DFT results

triclinic Pb₄S₂SeTe (P1̄), neutral vacant Se site, vs. pure elements, 32 atoms/cell by PBEsol (remark: doubtful) → E_f 2.12 eV
CsCl-type YCu, (110) surface, 12.1 Å thin film by LDA (remark: doubtful: it includes the strain energy of another functional's geometry) → surface energy per unit area 1.28 J m-2
monoclinic AlGa₅PAs₂Sb₃ (Pm) by LDA → volume 24.5 Å^3/atom
trigonal intermetallic AuCdSn₂ (P3̄m1) by PBEsol (remark: doubtful: the k-mesh, or the interpolation on it, may be too coarse) → density of states N(E) averaged over approximately EF ± 0.4 eV 0.368 states/eV per atom
rhombohedral Mg₂PBr (R3m), (112̄0) surface, 4.2 Å thin film by PET-MAD-S 1.6 (machine-learned potential) → surface energy per unit area 0.38 J m-2
cubic diamond (carbon), substitutional P, substituted fraction x = 1/32 by r²SCAN → lattice constant a 3.618 Å, doped-site bond distance d_avg, averaged over the 4 nearest neighbours 1.714 Å, volume change per atom 4.697 %
aluminum (Al), slab cut parallel to the (111) plane, ~12 Å thick, outermost Al replaced by In by LDA → density of states N(E) averaged over approximately EF ± 0.2 eV 0.460 states/eV per atom
TaRuNiAl (P4mm) by PBEsol (remark: without LO-TO splitting) → ω_max(Γ) 328 cm⁻¹